trigonal TaTi5C4Si2 (P-3m1, no. 164), tungsten dopant on a titanium site (site 1 of 3), 1 in 20; HSE06 hybrid DFT (remark: doubtful: it includes the strain energy of another functional's geometry); substitutional energy: 1.5 eV
ScNi2 (Fd-3m), Y substituting for Sc, 1 in 8; GGA-PBEsol; substitutional energy: 0.3 eV
Nb2GaC MAX phase (P63/mmc), Al substituting for Ga, 1 in 8; r²SCAN+D3(BJ); substitutional energy: 0.1 eV
monoclinic Ga3Al2N4P (Cm, no. 8), lead dopant on a gallium site (next to 4 N), 1 in 9; SOGGA; substitutional energy: 3.2 eV
tetragonal ZrNi2Si2 (I4/mmm, no. 139), zinc dopant on a silicon site, 1 in 10; r2SCAN meta-GGA; substitutional energy: 1.6 eV
trigonal GeBi4Te7 (P-3m1, no. 164), selenium dopant on a tellurium site (site 3 of 4), 1 in 21; MACE-MPA-0 (machine-learned potential) (remark: doubtful: it includes the strain energy of another functional's geometry); substitutional energy: -0.1 eV
cubic antiperovskite Rb3AuO, selenium dopant on an oxygen site, 1 in 7; OFR2 (remark: doubtful: it includes the strain energy of another functional's geometry); substitutional energy: 0.3 eV
monoclinic Cs2TaBr2I4 (C2/m, no. 12), rubidium dopant on a cesium site, 1 in 8; r²SCAN+D3(BJ); substitutional energy: 0.2 eV
monoclinic Mg8YAg4 (C2/m, no. 12), lithium dopant on a magnesium site (12-fold site), 1 in 16; rev-vdW-DF2 (remark: doubtful: it includes the strain energy of another functional's geometry); substitutional energy: 0.0 eV
Pb3SnSe2Te2 (P4mm), In substituting for Sn, 1 in 4; HSE06 hybrid DFT (remark: doubtful: it includes the strain energy of another functional's geometry); substitutional energy: 0.1 eV
hexagonal Ru2B3 (P63/mmc, no. 194), chromium dopant on a ruthenium site, 1 in 16; HSE06 hybrid DFT; substitutional energy: 1.5 eV
orthorhombic AgCNS (Pnnm, no. 58), vanadium dopant on a silver site, 1 in 8; PET-OMat-S (machine-learned potential); substitutional energy: -0.1 eV
cubic Sr3CaSe4 (Pm-3m, no. 221), barium dopant on a strontium site, 1 in 12; DFT-LDA (remark: doubtful: it includes the strain energy of another functional's geometry); substitutional energy: 0.3 eV
orthorhombic In6NPSb4 (Pmm2, no. 25), germanium dopant on an antimony site (site 1 of 2), 1 in 8; SOGGA (remark: doubtful: it includes the strain energy of another functional's geometry); substitutional energy: 0.5 eV
SrB2S4 (Cc), Bi substituting for S (site 2 of 4), 1 in 24; DFT-LDA (remark: doubtful: it includes the strain energy of another functional's geometry); substitutional energy: 4.0 eV
monoclinic Hf8C3N4 (C2/m, no. 12), tin dopant on a hafnium site (next to 1 C and 4 N), 1 in 16; r2SCAN meta-GGA; substitutional energy: 5.3 eV